| Compound | Space group | Functional | Formation energy [eV atom⁻¹] |
|---|---|---|---|
| CsLuS2 | R-3m, no. 166 | r²SCAN+rVV10 | -2.1 |